H-covered Si(110) surface, apart from the reacting sites, reaction Si2H6(g) → SiH3* + SiH3* (dissociative adsorption) at two bonded surface atoms (bare Si and bare Si), 1.25 nm² cell; transition-state theory on r²SCAN+rVV10 (remark: this method missed its lab check on barriers); base-10 logarithm of the rate constant (s⁻¹) at 800 °C, with the adsorbed state as the initial state: 10.9; base-10 logarithm of the rate constant (s⁻¹) at 1000 °C, with the adsorbed state as the initial state: 11.1
OH-terminated α-cristobalite SiO₂(101), 4.9 single SiOH/nm², reaction O-SiCl3* + H2O + H2O → O-SiCl2(OH)* + HCl + H2O (co-reactant's ligand exchange; following O-H* + SiCl4 → O-SiCl3* + HCl; the grafted Si is bonded to one O of the surface), 1.63 nm² cell; transition-state theory on r²SCAN+rVV10 (remark: this method missed its lab check on barriers; a higher saddle may lie on the way; the products lie above the transition state); base-10 logarithm of the rate constant (s⁻¹) at 100 °C, with the adsorbed state as the initial state: 4.5; base-10 logarithm of the rate constant (s⁻¹) at 200 °C, with the adsorbed state as the initial state: 6.0; base-10 logarithm of the rate constant (s⁻¹) at 300 °C, with the adsorbed state as the initial state: 6.9; base-10 logarithm of the rate constant (s⁻¹) at 400 °C, with the adsorbed state as the initial state: 7.6